{"formula": "α-cristobalite SiO2(101) with 4.9 single silanols per nm²", "case": "band of the bend of OH bonded to Hf and Ti (one mode per cell) at the reacting site after the step Hf-O-H* + TiCl4 → Hf-O-TiCl3* + HCl (earlier: HfCl4 binds at O-H and loses Cl as HCl, then H2O replaces the grafted group's Cl with OH, releasing HCl (three times)), 1.6 nm² cell", "xc": "rev-vdW-DF2", "remark": "such values missed their lab check in r2SCAN+rVV10; the product may have lower forms", "harmonic frequency ω [cm^-1]": 744}
{"formula": "bare β-Si3N4(0001)", "case": "band of the rock of CH3 bonded to N (mixed with the N-C stretch of CH2 bonded to C and N; N-C stretch of CH3 bonded to N; the 2nd highest in wavenumber of 3 such; 6 modes per cell) at the reacting site after the step Hf(NEtMe)4 → Hf(NEtMe)3* + NEtMe*, 1.5 nm² cell", "xc": "rev-vdW-DF2", "remark": "such values missed their lab check in r2SCAN+rVV10; the product may have lower forms", "intensity-weighted average harmonic wavenumber [cm^-1]": 1122}
{"formula": "otherwise H-passivated (110) surface of Si", "case": "gain peak (mostly the Si-H stretch of SiH bonded to three Si) in the infrared difference spectrum (after less before, reacting groups only, field normal to the surface, 20 cm-1 line width) of the step Cl* + H* → HCl(g) (at two top atoms that face each other across a trough (Ge-Cl and Ge-H)), 1.3 nm² supercell", "xc": "r2SCAN+rVV10", "remark": "the product may have lower forms", "harmonic frequency ω [cm^-1]": 2146}